{"compound": "Y₂PtSi(001) surface", "space_group": "P2₁/m", "system": "slab thickness = 21.9 Å", "method": "HSEsol+SOC", "density of states within about 0.2 eV of the Fermi level [states/eV per atom]": 0.252}
{"compound": "MgYHgTl(110) surface", "space_group": "F4̄3m", "system": "slab thickness = 15.3 Å", "method": "LDA", "work function [eV]": 4.09}
{"compound": "ScGeSb₃Te₇", "space_group": "P3m1", "system": "neutral Ge_Te center (site 2 of 7), vs. pure elements, 36 atoms/cell", "method": "LDA", "remark": "doubtful: it includes the strain energy of another functional's geometry", "formation energy [eV]": 1.43}
{"compound": "ordered FrBr₀.₈I₀.₂(100) surface", "space_group": "Immm", "system": "slab thickness = 10.5 Å", "method": "HSE06", "mean distance to the nearest neighbour [Å]": 3.620, "distance between the film's outermost nuclei [Å]": 8.190, "shortest distance between two atoms [Å]": 3.578}
{"compound": "BaIrNiSi₂(100) surface", "space_group": "I4̄m2", "system": "slab thickness = 8.0 Å", "method": "r2SCAN", "mean distance to the nearest neighbour [Å]": 2.481, "distance between the film's outermost nuclei [Å]": 6.025, "shortest distance between two atoms [Å]": 2.200}
{"compound": "SrCaPtAu(110) surface", "space_group": "F4̄3m", "system": "slab thickness = 7.6 Å", "method": "TM", "work function [eV]": 2.86}
{"compound": "FeNiZn2", "space_group": "P4/mmm", "system": "(110) surface, 5.5 Å film", "method": "PBEsol", "calculated band gap [eV]": 0.00}
{"compound": "ordered Y₃Sc₀.₅Al₀.₅N₄", "space_group": "P2/m", "method": "DSH", "calculated widest gap near the Fermi level [eV]": 1.289, "calculated gap between filled and empty levels [eV]": 1.289}
{"compound": "AsP", "system": "Ge_As center in a sheet, dopant: Ge, 6.25%", "method": "r2SCAN", "ionization potential [eV]": 5.65}
{"compound": "NbWMo3", "space_group": "I4mm", "method": "rev-vdW-DF2", "calculated band gap [eV]": 0.00}
{"compound": "TiPtSi₂(010) surface", "space_group": "Pmn2₁", "system": "slab thickness = 5.6 Å", "method": "r2SCAN+SOC", "work function [eV]": 4.31}
{"compound": "Sc6Pb2S", "space_group": "P-3m1", "method": "HSE06", "remark": "doubtful: it includes the strain energy of another functional's geometry", "formation energy [eV per atom]": -0.69}
{"compound": "Sn3Cl8", "space_group": "P21/c", "method": "r2SCAN+rVV10", "mean electron effective mass [electron masses]": 2.59}
{"compound": "SrPtGa₆", "space_group": "P4/mmm", "system": "neutral V_Ga center (9-fold site), vs. pure elements, 32 atoms/cell", "method": "HSE06", "remark": "doubtful: it includes the strain energy of another functional's geometry", "formation energy [eV]": 1.46}
{"compound": "Bi2Sb4Se3Te6", "space_group": "P1", "system": "S substituting for Se (next to 1 Bi and 5 Sb), 1 in 6", "method": "rVV10", "substitution energy [eV]": -0.14}
{"compound": "Hf2FePdSb2", "space_group": "I-42d", "method": "PET-OMat-S (machine-learned potential)", "elastic constant C44 [GPa]": 67.44, "highest zone-centre vibration of the computed cell [cm⁻¹]": 250.6, "Poisson's ratio (Hill average)": 0.285, "longitudinal speed of sound in a polycrystal [km/s]": 4.621, "transverse speed of sound in a polycrystal [km/s]": 2.532, "elastic Debye temperature [K]": 309.8}
{"compound": "ordered Sr₀.₅Ca₀.₅RuO₃", "space_group": "Amm2", "system": "Cl_O center (site 2 of 4), site fraction 1/18", "method": "r2SCAN", "lattice constant a [Å]": 7.552, "lattice constant b [Å]": 3.186, "lattice constant c [Å]": 10.03, "mean distance from the doped site to its 2 nearest neighbours [Å]": 2.251, "change in volume per atom [%]": 4.473}
{"compound": "1T-TaS2", "space_group": "P-3m1", "system": "Se substituting for Ta, 1 in 9", "method": "rVV10", "density of states within about 0.4 eV of the Fermi level [states/eV per atom]": 0.433}
{"compound": "NiZnAs", "space_group": "F-43m", "system": "neutral As vacancy, 24-atom cell", "method": "PBEsol", "density of states within about 0.4 eV of the Fermi level [states/eV per atom]": 0.444}
{"compound": "InSbTe₂(112̄0) surface", "space_group": "R3m", "system": "slab thickness = 10.7 Å", "method": "r2SCAN", "surface energy [J/m²]": 0.23}
{"compound": "LiVO₂", "space_group": "I4₁/amd", "method": "WC", "density of states within about 0.4 eV of the Fermi level [states/eV per atom]": 0.490, "largest spin moment on one atom [μB]": 1.461}
{"compound": "Ba2AgSi", "space_group": "R3m", "system": "(11-20) surface, 9.1 Å film", "method": "LDA (VWN)", "density of states within about 0.2 eV of the Fermi level [states/eV per atom]": 0.785}
{"compound": "RuAsP", "space_group": "P2/m", "system": "neutral As-on-Ru antisite (next to 2 As and 4 P), 24-atom cell", "method": "HSE06", "calculated gap between filled and empty levels [eV]": 0.000}
{"compound": "ordered Hf₀.₅Zr₀.₅Ag", "space_group": "P4mm", "system": "Nb_Zr center, dopant: Nb, 10%", "method": "HSE06", "density of states within about 0.4 eV of the Fermi level [states/eV per atom]": 0.429}